Q: What does HSE06 hybrid DFT give for MgBiO3 (R-3)?
A: The computed minimum vertical band gap is 2.385 eV.

Task: estimate the N12 result for orthorhombic Ga2InSc3N6 (No. 47).
Answer: E_form -0.73 eV per atom